Computed values

Compound  Symmetry  Functional  Shear modulus [GPa]  Young's modulus [GPa]
Hf₆Ni₇Ga₁₆  Fm3̄m  r²SCAN  73  188
Ag₈Cd₄Sn₃ReSe₁₂S₄  Cm  r2SCAN+rVV10  12  33